Computed values

With PET-OMat-S (machine-learned potential), we obtain for Si$_5$Ge$_2$Sn$_3$ (space group R3m) (at 3 gigapascals) a mean atomic volume of 24 Å³/atom.